formula & case & functional & remark & ionization potential [eV] \\
\hline
MoSe$_3$TeW & 2D slab & rev-vdW-DF2 & doubtful & 5.1 \\